Simulation summary

monoclinic ZrO2 (P21/c), Mn on Zr's site, charge -1, spin 2, about C1 symmetry, nucleus: Zr with 7 O at 2.05 to 2.28 Å, 3.13 Å from the atom with the most spin by HSE06 (remark: not checked against measurements) → quadrupole interaction constant eQV_zz/h for zirconium-91 -24.5 MHz, quadrupole asymmetry parameter 0.29